First-principles data

r2SCAN gives Ba3SnTa2O9 (space group No. 194) a harmonic mean of the directional hole effective masses of 0.927 m0.
PBE predicts that BaCaF4 (space group R-3m) (+1.5% biaxial strain in the (11-20) plane, other dimensions held) (remark: doubtful) has a harmonic mean of the directional hole effective masses of 3.748 m0.
PBEsol predicts that GaAlN2 (space group No. 8) has a harmonic mean of the directional hole effective masses of 0.655 m0.
rev-vdW-DF2 predicts that NbW2ReS8 (space group No. 25) (+1.6% uniaxial strain along [001]) has a harmonic mean of the directional hole effective masses of 0.710 m0, an elastic strain energy of 2.985 meV per atom and a uniaxial stress (tension positive) of 3.373 GPa.
optB88-vdW gives MoSSe (space group No. 187) (-0.5% uniaxial strain along [11-20]) a harmonic mean of the directional hole effective masses of 0.788 m0.
PBEsol gives HfSnGe2O8 (space group No. 35) (-2.4% biaxial strain in the (010) plane) a harmonic mean of the directional hole effective masses of 1.634 m0, an elastic strain energy of 25.56 meV per atom and a mean biaxial stress (tension positive) of -16.11 GPa.
PBE predicts that ZnCd2WN4 (space group No. 7) (+0.75% biaxial strain in the (001) plane) has a harmonic mean of the directional hole effective masses of 1.306 m0.
PBE gives YGaN2 (space group I41/amd) a harmonic mean of the directional hole effective masses of 0.532 m0.